Zn5STe4(100) [Imm2], 6.3 Å thick film
functional: MACE-MPA-0 (machine-learned potential)
γ_surf: 0.2 J/m²

TiMo3S6Te2 [P1], neutral Te self-interstitial (Te(i)), 24 atoms per supercell, pure elements as reference
functional: rVV10
remark: doubtful: the cells may differ in a second way, such as a distortion that only some of them made, so their differences needn't come from the stated change
formation energy E_f: 3.1 eV

Ti2Al3, (100) surface slab, thickness ≈ 8 Å, indexed as {110} in the underlying cubic cell, Ge substituted for the outermost Al
functional: EV93
mean density of states in a window of roughly ±0.2 eV centred on E_F: 0.754 states/eV per atom

HgZnSeTe [P-4m2], substitutional Au impurity at the Zn site (Au(Zn)) (next to 4 Se), substituted fraction x = 1/8
functional: r²SCAN
lattice parameter a: 4.360 Å
unit-cell parameter c: 12.19 Å
average nearest-neighbor distance at the 4-coordinate dopant site: 2.596 Å
volume change per atom: 0.634 %